Computed values

RhCo5Ni2(100) surface (space group Pmmn, no. 59), 6.0 Å thick layer; r2SCAN; work function 4.84 eV
V2CuGa(010) surface (space group P2_1/m, no. 11), 6.2 Å thick layer; r2SCAN; work function 3.98 eV
CaRu2GeAs(100) surface (space group I4mm, no. 107), 8.4 Å thick layer; vdW-DF3-opt2; work function 4.43 eV
PdIn2 (space group Fm-3m), (111) surface, 14.7 Å film; r2SCAN+D3(BJ); work function 4.17 eV
GeSi5C2 (space group P3m1), (11-20) surface, 5.0 Å film; HSE06 (remark: doubtful: this k-mesh is coarse for a metal); work function 5.32 eV
Mn3Rh(111) surface (space group Pm-3m, no. 221), 6.2 Å thick layer; r2SCAN (remark: doubtful); work function 4.49 eV
AlCu (space group P21/m), (010) surface, 11.9 Å film; r2SCAN; work function 4.72 eV
WCr2, (10-10) film, about 8 Å thick, with vanadium in place of the outermost chromium; HSE06; work function 4.51 eV
Ta4Pd(010) surface (space group Fmmm, no. 69), 9.0 Å thick layer; r2SCAN+rVV10; work function 4.77 eV
Y3PdAl5(10-10) surface (space group P-62m, no. 189), 6.0 Å thick layer; r2SCAN; work function 3.21 eV
PdAu8, (110) film, roughly 12 Å in thickness, a {100} face of the cubic parent, outermost gold substituted with lithium; PBEsol; work function 2.82 eV
NbV3Te8 (space group R-3m, no. 166), sheet, thickness 1 layer; LDA (remark: doubtful: the cells may differ in a second way, such as a distortion that only some of them made, so their differences needn't come from the stated change); work function 4.81 eV